Computed values

PBEsol ΔSCF on r2SCAN+rVV10 geometries predicts that a surface Co atom (bonded to 9 Co, and to C and W of the adsorbate; 0.1 Å above the adsorbate-free surface's top heavy atom; one of 2 alike) beside intact adsorbed W(CO)6 on bare Co(0001) (coverage 1.19 per nm²) (remark: its lab check passed, but had no case like this; its calibration, in a metal, may not carry over; at best metastable, as a reacted form is lower; about the mean of a spin-split line) has a Co 2p3/2 BE (vs. EF, one-point calibration to experiment) of 778.45 eV.